According to scalar-relativistic ωB97M-V, the V + Ir system (two neutral atoms in free space) (pair energy minus the sum of the isolated-atom energies, lowest state found) (remark: not checked against measurements) has an interaction energy (0.3 Å apart) of 9852.3 eV, an interaction energy (0.35 Å apart) of 6573.8 eV, an interaction energy (0.4 Å apart) of 4481.7 eV, an interaction energy (0.45 Å apart) of 3136.9 eV, an interaction energy (0.5 Å apart) of 2256.8 eV and an interaction energy (0.6 Å apart) of 1237.4 eV.
At the scalar-relativistic CCSD(T) level, the Ar + W system (two neutral atoms in free space) (pair energy minus the sum of the isolated-atom energies, lowest state found) (remark: not checked against measurements; lacks spin-orbit coupling, which matters here) shows an interaction energy (1.6 Å apart) of 12.67 eV, an interaction energy (1.8 Å apart) of 5.604 eV, an interaction energy (2 Å apart) of 2.543 eV, an interaction energy (2.2 Å apart) of 1.298 eV, an interaction energy (2.4 Å apart) of 0.795 eV and an interaction energy (2.6 Å apart) of 0.420 eV.
At the scalar-relativistic r2SCAN level, the F + Fe system (two neutral atoms in free space) (pair energy minus the sum of the isolated-atom energies, lowest state found) (remark: not checked against measurements) shows an interaction energy (0.9 Å apart) of 47.87 eV, an interaction energy (1 Å apart) of 27.76 eV, an interaction energy (1.1 Å apart) of 14.33 eV, an interaction energy (1.2 Å apart) of 5.770 eV, an interaction energy (1.3 Å apart) of 0.677 eV and an interaction energy (1.4 Å apart) of -2.229 eV.
According to scalar-relativistic MP2, the Zn + Ag system (two neutral atoms in free space) (pair energy minus the sum of the isolated-atom energies, lowest state found) (remark: not checked against measurements) has an interaction energy (0.9 Å apart) of 245.8 eV, an interaction energy (1 Å apart) of 157.4 eV, an interaction energy (1.1 Å apart) of 100.6 eV, an interaction energy (1.2 Å apart) of 63.42 eV, an interaction energy (1.3 Å apart) of 39.81 eV and an interaction energy (1.4 Å apart) of 24.96 eV.
According to scalar-relativistic LDA, an isolated pair of neutral Sc and Sn atoms (lowest electronic state found, relative to the separate atoms) (remark: not checked against measurements) has an interaction energy (0.6 Å apart) of 1018.8 eV, an interaction energy (0.7 Å apart) of 589.6 eV, an interaction energy (0.8 Å apart) of 361.8 eV, an interaction energy (0.9 Å apart) of 233.3 eV, an interaction energy (1 Å apart) of 155.5 eV and an interaction energy (1.1 Å apart) of 105.0 eV.
According to scalar-relativistic MP2, the Be + P system (two neutral atoms in free space) (pair energy minus the sum of the isolated-atom energies, lowest state found) (remark: not checked against measurements) has an interaction energy (0.3 Å apart) of 699.6 eV, an interaction energy (0.35 Å apart) of 498.6 eV, an interaction energy (0.4 Å apart) of 360.1 eV, an interaction energy (0.45 Å apart) of 263.8 eV, an interaction energy (0.5 Å apart) of 196.2 eV and an interaction energy (0.6 Å apart) of 114.3 eV.
At the scalar-relativistic PBE0 level, the Cl + Ni system (two neutral atoms in free space) (pair energy minus the sum of the isolated-atom energies, lowest state found) (remark: not checked against measurements) shows an interaction energy (1.1 Å apart) of 35.21 eV, an interaction energy (1.2 Å apart) of 21.17 eV, an interaction energy (1.3 Å apart) of 11.94 eV, an interaction energy (1.4 Å apart) of 5.859 eV, an interaction energy (1.5 Å apart) of 1.896 eV and an interaction energy (1.6 Å apart) of -0.629 eV.
According to scalar-relativistic LDA, the Fe + Ge system (two neutral atoms in free space) (pair energy minus the sum of the isolated-atom energies, lowest state found) (remark: not checked against measurements) has an interaction energy (0.6 Å apart) of 707.8 eV, an interaction energy (0.7 Å apart) of 421.1 eV, an interaction energy (0.8 Å apart) of 254.9 eV, an interaction energy (0.9 Å apart) of 154.0 eV, an interaction energy (1 Å apart) of 92.90 eV and an interaction energy (1.1 Å apart) of 55.63 eV.
According to scalar-relativistic MP2, an isolated pair of neutral Cl and Zr atoms (lowest electronic state found, relative to the separate atoms) (remark: not checked against measurements) has an interaction energy (0.8 Å apart) of 294.1 eV, an interaction energy (0.9 Å apart) of 190.4 eV, an interaction energy (1 Å apart) of 122.7 eV, an interaction energy (1.1 Å apart) of 79.19 eV, an interaction energy (1.2 Å apart) of 52.16 eV and an interaction energy (1.3 Å apart) of 33.50 eV.
According to scalar-relativistic CCSD(T), an isolated pair of neutral S and Lu atoms (lowest electronic state found, relative to the separate atoms) (remark: not checked against measurements) has an interaction energy (2 Å apart) of -4.141 eV.
At the scalar-relativistic PBE0 level, the B + Lu system (two neutral atoms in free space) (pair energy minus the sum of the isolated-atom energies, lowest state found) (remark: not checked against measurements) shows an interaction energy (1.6 Å apart) of 1.772 eV, an interaction energy (1.8 Å apart) of -0.725 eV and an interaction energy (2 Å apart) of -1.998 eV.
According to scalar-relativistic CCSD(T), the Mo + Bi system (two neutral atoms in free space) (pair energy minus the sum of the isolated-atom energies, lowest state found) (remark: not checked against measurements) has an interaction energy (0.5 Å apart) of 3992.2 eV, an interaction energy (0.6 Å apart) of 2219.4 eV, an interaction energy (0.7 Å apart) of 1297.7 eV, an interaction energy (0.8 Å apart) of 773.7 eV, an interaction energy (0.9 Å apart) of 476.2 eV and an interaction energy (1 Å apart) of 304.3 eV.
According to scalar-relativistic Hartree-Fock, the Sc + Pd system (two neutral atoms in free space) (pair energy minus the sum of the isolated-atom energies, lowest state found) (remark: not checked against measurements) has an interaction energy (2 Å apart) of 0.619 eV.
At the scalar-relativistic MP2 level, the Xe + La system (two neutral atoms in free space) (pair energy minus the sum of the isolated-atom energies, lowest state found) (remark: not checked against measurements) shows an interaction energy (0.9 Å apart) of 528.2 eV, an interaction energy (1 Å apart) of 352.8 eV, an interaction energy (1.2 Å apart) of 175.5 eV, an interaction energy (1.3 Å apart) of 127.1 eV, an interaction energy (1.5 Å apart) of 67.97 eV and an interaction energy (1.6 Å apart) of 48.89 eV.
At the scalar-relativistic r2SCAN level, the H + Os system (two neutral atoms in free space) (pair energy minus the sum of the isolated-atom energies, lowest state found) (remark: not checked against measurements; lacks spin-orbit coupling, which matters here) shows an interaction energy (0.45 Å apart) of 179.6 eV, an interaction energy (0.5 Å apart) of 131.4 eV, an interaction energy (0.6 Å apart) of 72.45 eV, an interaction energy (0.7 Å apart) of 40.91 eV, an interaction energy (0.8 Å apart) of 23.06 eV and an interaction energy (0.9 Å apart) of 12.49 eV.
According to scalar-relativistic PBE0, the Na + P system (two neutral atoms in free space) (pair energy minus the sum of the isolated-atom energies, lowest state found) (remark: not checked against measurements) has an interaction energy (0.8 Å apart) of 96.87 eV, an interaction energy (0.9 Å apart) of 61.02 eV, an interaction energy (1 Å apart) of 40.12 eV, an interaction energy (1.1 Å apart) of 27.40 eV, an interaction energy (1.2 Å apart) of 19.31 eV and an interaction energy (1.3 Å apart) of 13.93 eV.